First-principles data

diamond cubic Si (space group Fd-3m), Au on Si's site, charge 0, spin 1/2, about C1 symmetry, nucleus: Si with 3 Si at 2.33 to 2.38 Å and 1 Au at 2.44 Å, 3.97 Å from the atom with the most spin | PBEsol on HSE06 geometries (remark: not the lowest state that a search found; the ground state is unsure) | Voronoi atomic spin population ρ: 0.120 electrons
monoclinic HfO2, H at an interstitial site (H_i), charge 0, spin 1/2, about C1 symmetry, nucleus: Hf with 7 O at 2.04 to 2.25 Å, 4.29 Å from the atom with the most spin | HSE06 (remark: this charge is never the stable one) | Voronoi atomic spin population ρ: 0.006 electrons | N_p↑ − N_p↓ in the atom's PAW sphere: 0.001 electrons | d-projected spin magnetization within the atom's PAW sphere: 0.006 electrons
4H-SiC (space group P6_3mc), Mg–vacancy complex (Mg_Si–Va_C), 4H polytype, charge -1, spin 1/2, on the hexagonal site of C and the quasi-cubic site of Si, about Cs symmetry, nucleus: Si with 4 C at 1.88 to 1.89 Å, 3.03 Å from the atom with the most spin, mean of 2 alike | DD-PBE0 on HSE06 geometries | Voronoi atomic spin population ρ: 0.017 electrons
quartz (SiO2) (space group P3_221), Ge–F complex (Ge_Si–F_i), charge 0, spin 1/2, about C1 symmetry, nucleus: Si with 4 O at 1.60 to 1.63 Å, 2.93 Å from the atom with the most spin | PBEsol on HSE06 geometries (remark: HSE06, which gave the structure, may spread the hole too far) | Voronoi atomic spin population ρ: 0.000 electrons
zinc-blende GaAs (space group F-43m), H at an interstitial site (H_i), charge 0, spin 1/2, about C3v symmetry, nucleus: Ga with 4 As at 2.44 to 2.46 Å, 5.86 Å from the atom with the most spin, mean of 3 alike | PBEsol on HSE06 geometries (remark: this charge is never the stable one) | Voronoi atomic spin population ρ: 0.014 electrons
beta-Si3N4 (space group P6_3/m), Y on the Si site (Y_Si), charge -2, spin 1/2, about Cs symmetry, nucleus: Si with 4 N at 1.70 to 1.74 Å, 5.29 Å from the atom with the most spin, mean of 2 alike | DD-PBE0 on HSE06 geometries (remark: this charge is never the stable one) | Voronoi atomic spin population ρ: 0.007 electrons